{"compound": "amorphous SiO2 with 4.1 OH groups/nm²", "system": "surface O atom (bonded to Si, and to Al of the adsorbate; 0.5 Å below the adsorbate-free surface's top heavy atom; one of 2 alike) beside the adsorbed product of the step O-H* + O-AlMe(OiPr)* → (O)2Al(OiPr)* + CH4 (earlier: AlMe2(OiPr) monomer binds at O-H and loses Me as CH4), adsorbed at an areal density of 0.69/nm²", "method": "r²SCAN+rVV10", "remark": "one small patch, and a learned potential made the glass; the surface is metastable, as it has a lower form; the product may have lower forms", "bond length O-Si [Å]": 1.59, "bond length O-Al (to the adsorbate) [Å]": 1.75}